{"formula": "monoclinic MgH2SO4F2", "sg": "P2_1/m", "xc": "r2SCAN+rVV10", "calculated band gap Eg [eV]": 6.93}
{"formula": "monoclinic phosphorus oxynitride", "sg": "Cc", "xc": "HSE", "calculated band gap Eg [eV]": 6.72}
{"formula": "monoclinic CaSrNCl", "sg": "P2_1/m", "xc": "HSE", "calculated band gap Eg [eV]": 3.15}
{"formula": "Heusler SnCo2Sc", "xc": "GGA-PBE", "calculated band gap Eg [eV]": 0.00}